{"compound": "Ca3Au9Sn2", "space_group": "C2/m", "system": "(010) surface, 10.4 Å film", "method": "HSE06", "work function [eV]": 4.48}
{"compound": "Mg2Sc3Cu", "space_group": "P4/mmm", "system": "(110) surface, 9.2 Å film", "method": "HSE06", "work function [eV]": 3.41}
{"compound": "NbPdSi", "space_group": "P-62m", "system": "(10-10) surface, 14.8 Å film", "method": "HSE12s", "work function [eV]": 4.30}
{"compound": "NbRuCu intermetallic", "space_group": "I4mm", "system": "(110) facet, 6.8 Å slab", "method": "PBEsol", "work function [eV]": 4.72}